DFT results

formula	symmetry	experimental value	method	result
ScMg2Sn2	#63	-	r2SCAN	ωp 4.25 eV; RMS Fermi velocity 7.00 ×10⁵ m/s; resistivity–mean free path product (ρλ) 20.3 ×10⁻¹⁶ Ω m²; lowest plasma frequency ωp 3.53 eV; maximum plasma energy ħω_p 4.75 eV; product of resistivity and electron mean free path along the most favourable axis 17.3 ×10⁻¹⁶ Ω m²
Ba5PdAg2O	#36	-	r2SCAN	ρλ along the worst axis 68.7 ×10⁻¹⁶ Ω m²
MgPtAu2	#119	-	r2SCAN	ωp 6.51 eV; RMS Fermi velocity 10.8 ×10⁵ m/s; resistivity–mean free path product (ρλ) 12.7 ×10⁻¹⁶ Ω m²; lowest plasma frequency ωp 5.76 eV; maximum plasma energy ħω_p 7.80 eV; product of resistivity and electron mean free path along the most favourable axis 8.73 ×10⁻¹⁶ Ω m²
(NH4)2HPO4	#14	density = 1.62 g/cm³ (phosphammite, measured specific gravity)	r²SCAN+rVV10	G-modulus 12.2 GPa; elastic modulus 30.8 GPa; Poisson's ratio σ 0.26; mass density 1.70 g cm⁻³; bulk modulus (K) 19.3 GPa; elastic anisotropy (universal index) 1.0